{"compound": "NbMoSe5", "space_group": "P2_1/m, No. 11", "system": "on the lattice of NbCrSe5", "method": "rMGGAC", "density of states N(E) averaged over approximately EF ± 0.4 eV [states/eV per atom]": 0.228}
{"compound": "Ir2RhCu21", "space_group": "P2/m, No. 10", "method": "PBEsol", "density of states N(E) averaged over approximately EF ± 0.4 eV [states/eV per atom]": 0.501}
{"compound": "Sc3Fe2Co6Ni", "space_group": "R-3m", "method": "EV93", "density of states N(E) averaged over approximately EF ± 0.4 eV [states/eV per atom]": 1.076, "electron spin polarization in an energy window around EF [%]": -55.59, "largest atomic spin magnetic moment [Bohr magnetons]": 2.360}
{"compound": "Ag3ZrSe4", "space_group": "Pc, No. 7", "method": "HSE06", "density of states N(E) averaged over approximately EF ± 0.4 eV [states/eV per atom]": 0.302}